amorphous InGaZnO4 (cooled at 3 K/ps), O atom (neighbours Ga at 1.81 Å (which has 3 O), Zn at 1.89 Å (4 O), In at 2.16 Å (6 O); 2.97 Å from the defect) at an O vacancy (charge +1; the missing O was bonded to 1 In, 1 Ga and 2 Zn; nearest metals Ga at 1.8 Å, Zn at 2.1 Å, Zn at 2.5 Å, In at 2.6 Å and Ga at 3.5 Å) by LAK on r2SCAN geometries (remark: not checked against measurements; a learned potential made the glass; it may ionize in a larger cell; this form is never the stable one in HSE06) -> isotropic component of the ¹⁷O hyperfine tensor -45.1 MHz, oxygen-17 principal hyperfine parameter A of smallest magnitude -36.0 MHz, intermediate-magnitude principal component of the oxygen-17 hyperfine interaction -36.3 MHz, largest-magnitude ¹⁷O A-tensor principal component -62.9 MHz